interstitial oxygen near the 4H-SiC(11-20)/SiO2 interface, depth 3.5 Å in amorphous SiO2 measured from interface 1, bonds to 1 O and 1 Si in the +1 charge state and to 2 Si in the -2 state by HISS (remark: one site in one model; a metastable level in HSE06; the defect moves or rebonds away from this site; not converged with the cell's size; the same calculation in HSE06 missed its lab check) -> 0/-1 CTL referenced to the 4H-SiC VBM 1.78 eV